At the r2SCAN+rVV10 level, MgSbSn (Cm) shows a 400–700 nm absorption cross section per volume of a sphere in water in the small-particle limit of 6.6 μm²/μm³ and a 700–1350 nm absorption cross section per volume of a sphere in water in the small-particle limit of 2.5 μm²/μm³.
According to DFT (r2SCAN), Ca3AuZn (C2/m) has a 400–700 nm absorption cross section per volume of a sphere in water in the small-particle limit of 54 μm²/μm³ and a 700–1350 nm absorption cross section per volume of a sphere in water in the small-particle limit of 5.0 μm²/μm³.
According to DFT (r2SCAN), Cd7Th6 (Pbam) has a 400–700 nm absorption cross section per volume of a sphere in water in the small-particle limit of 13 μm²/μm³ and a 700–1350 nm absorption cross section per volume of a sphere in water in the small-particle limit of 2.7 μm²/μm³.
According to DFT (r2SCAN), Sc2OsRh (Fm-3m) has a 400–700 nm absorption cross section per volume of a sphere in water in the small-particle limit of 18 μm²/μm³ and a 700–1350 nm absorption cross section per volume of a sphere in water in the small-particle limit of 6.4 μm²/μm³.
According to DFT (r2SCAN), GeNi2Zn3 (Fd-3m) has a 400–700 nm absorption cross section per volume of a sphere in water in the small-particle limit of 14 μm²/μm³ and a 700–1350 nm absorption cross section per volume of a sphere in water in the small-particle limit of 4.5 μm²/μm³.
According to DFT (r2SCAN), Al4Au3MgY2 (P-4m2) has a 400–700 nm absorption cross section per volume of a sphere in water in the small-particle limit of 20 μm²/μm³ and a 700–1350 nm absorption cross section per volume of a sphere in water in the small-particle limit of 7.9 μm²/μm³.
According to DFT (r2SCAN), C6Nb5Ti (C2/m) has a 400–700 nm absorption cross section per volume of a sphere in water in the small-particle limit of 16 μm²/μm³ and a 700–1350 nm absorption cross section per volume of a sphere in water in the small-particle limit of 8.8 μm²/μm³.
According to DFT (r2SCAN), GaSnSr2 (P21/m) has a 400–700 nm absorption cross section per volume of a sphere in water in the small-particle limit of 14 μm²/μm³ and a 700–1350 nm absorption cross section per volume of a sphere in water in the small-particle limit of 5.2 μm²/μm³.